Calculated properties

r²SCAN gives Sc2InGaSe6 (P-3m1, No. 164) an a of 4.302 Å, a lattice parameter c of 16.28 Å, a ρ_calc of 4.762 g/cc and an average nearest-neighbour interatomic distance of 2.655 Å.
RPBE gives Mn4Ga3Al (Pmmm) an electronic DOS in a window of about ±0.2 eV centered on the Fermi energy of 0.516 states/eV per atom, a spin polarisation in the vicinity of the Fermi level of -40.19 % and a largest atomic spin magnetic moment of 2.648 μB.
GGA-PBE gives YFe4Si (P6/mmm) a largest atomic spin magnetic moment of 2.370 μB.
SevenNet-l3i5 (machine-learned potential) predicts that ScNbO4 (P-4m2, No. 115) has a lowest q = 0 optical phonon frequency ν_opt (minus sign if imaginary) of -166.7 cm-1.
GGA-PBE gives Ca2Mn3Ge2 (Pmma, No. 51) a V/N of 20.4 Å^3/atom.
r²SCAN gives tiemannite (HgSe) (+1.2% isotropic strain within the (111) plane) a strain energy E_s of 2.085 meV atom⁻¹ and an average in-plane stress (tensile positive) of 0.956 GPa.
GGA-PBEsol gives Hf2ZrTiO8 (Amm2, No. 38) (remark: doubtful) a directional harmonic mean hole mass ⟨1/m_h*⟩⁻¹ of 1.785 m_0.
GGA-PBE predicts that La2PtO4 (I4/mmm, No. 139) (remark: doubtful: it includes the strain energy of another functional's geometry) has an E_form of -2.21 eV per atom.